gaseous Co(allyl), name: (allyl)cobalt
functional: r2SCAN-D4//ωB97X-D3(BJ)
remark: the singlet is spin-contaminated, so the true gap is probably about twice this
triplet-to-singlet electronic energy change: 0.39 eV

gaseous SbS⁻, triplet, anion of: antimony monosulfide
functional: B2GP-PLYP-D3(BJ)//ωB97X-D3(BJ)
remark: the singlet is spin-contaminated, so the true gap is probably about twice this
triplet-to-singlet electronic energy change: 0.22 eV

gaseous PtF6, name: platinum hexafluoride
functional: PBE0-D3(BJ)//ωB97X-D3(BJ)
remark: the singlet is spin-contaminated, so the true gap is probably about twice this
triplet-to-singlet electronic energy change: 0.17 eV

gaseous Ni(MeCp)⁺, triplet, cation of: (methylcyclopentadienyl)nickel
functional: r2SCAN-D4//ωB97X-D3(BJ)
remark: the singlet is spin-contaminated, so the true gap is probably about twice this; a ground state's spin is unsure
triplet-to-singlet electronic energy change: 0.32 eV

gaseous V(OiPr)2⁺, triplet, cation of: diisopropoxovanadium
functional: B2GP-PLYP-D3(BJ)//ωB97X-D3(BJ)
remark: the singlet is spin-contaminated, so the true gap is probably about twice this
triplet-to-singlet electronic energy change: 0.37 eV

gaseous GaMe(hfac)⁻, triplet, anion of: (hexafluoroacetylacetonato)(methyl)gallium
functional: r2SCAN-D4//ωB97X-D3(BJ)
remark: the singlet is spin-contaminated, so the true gap is probably about twice this; a ground state's spin is unsure
triplet-to-singlet electronic energy change: 0.03 eV

gaseous AuCl2⁺, triplet, cation of: gold dichloride
functional: PBE0-D3(BJ)//ωB97X-D3(BJ)
remark: the singlet is spin-contaminated, so the true gap is probably about twice this; a ground state's spin is unsure
triplet-to-singlet electronic energy change: 0.14 eV

gaseous HfMe⁻, triplet, anion of: methylhafnium
functional: r2SCAN-D4//ωB97X-D3(BJ)
remark: the singlet is spin-contaminated, so the true gap is probably about twice this; more diffuse functions might bind the anion more; the ion is at best metastable
triplet-to-singlet electronic energy change: 0.12 eV

gaseous ZrCl2I⁻, triplet, anion of: dichloroiodozirconium
functional: ωB97M-V//ωB97X-D3(BJ)
remark: the singlet is spin-contaminated, so the true gap may differ much; a ground state's spin is unsure
triplet-to-singlet electronic energy change: 0.06 eV

gaseous MoO(Me-amd)⁻, triplet, anion of: (N,N'-dimethylacetamidinato)oxomolybdenum
functional: ωB97M-V//ωB97X-D3(BJ)
remark: the singlet is spin-contaminated, so the true gap is probably about twice this; a ground state's spin is unsure
triplet-to-singlet electronic energy change: 0.16 eV

gaseous ZrI⁺, triplet, cation of: zirconium monoiodide
functional: ωB97M-V//ωB97X-D3(BJ)
remark: the singlet is spin-contaminated, so the true gap is probably about twice this
triplet-to-singlet electronic energy change: 0.16 eV

gaseous OsF5⁺, triplet, cation of: osmium pentafluoride
functional: ωB97M-V//ωB97X-D3(BJ)
remark: the singlet is spin-contaminated, so the true gap is probably about twice this
triplet-to-singlet electronic energy change: 0.32 eV